Simulation summary

According to harmonic transition-state theory on optB88-vdW//rev-vdW-DF2, RuOF4* → RuOF3* + F* on Ru(0001) precovered with 9.8 O/nm² (1.02 nm² surface supercell) (remark: the same calculation in rev-vdW-DF2 missed its lab check on clean surfaces' barriers; the layer rearranges into a higher form than its reference, and a lower one may exist; the barrier may be too high, as the path starts above the reactants' lowest state; the path may rise further; only an estimate, as no saddle converged; may be too fast, as any rise to the separated fragments isn't counted) has a log10 k_f(200 °C) in s⁻¹ of 5.8, a log10 k_f(300 °C) in s⁻¹ of 7.0 and a log10 k_f(400 °C) in s⁻¹ of 7.9. At the harmonic transition-state theory on optB88-vdW//rev-vdW-DF2 level, the reaction CH3CH2I* → C2H5* + I* on Mo(110) precovered with 10.7 F per nm² (1.12 nm² cell) (remark: the same calculation in rev-vdW-DF2 missed its lab check on clean surfaces' barriers; the layer has a lower arrangement that the search missed; the layer rearranges into a higher form than its reference, and a lower one may exist; further bonds break past the saddle) shows a log10 k_f(200 °C) in s⁻¹ of 11.1, a log10 k_f(300 °C) in s⁻¹ of 11.4 and a log10 k_f(400 °C) in s⁻¹ of 11.6.